rVV10 run on Sn4SSe7 (Cm) (remark: doubtful: the gap is so narrow that the bands may be inverted) finished: orientationally averaged effective hole mass (harmonic average) = 0.551 m_0
r2SCAN+D3(BJ) run on CsHSe (R3m), neutral selenium-site vacancy (VSe), 36-atom cell, from the pure elements (remark: doubtful: it includes the strain energy of another functional's geometry) finished: formation energy E_f = 2.39 eV
LDA run on ordered Sr4As0.5P2.5 (I-4) finished: DOS near E_F (about ±0.4 eV) = 0.871 states/eV per atom
PBEsol run on Ta2Se (P4/nmm), iron replacing tantalum (FeTa) (14-fold site), 1 in 16 (remark: doubtful: it includes the strain energy of another functional's geometry) finished: substitutional energy = 1.08 eV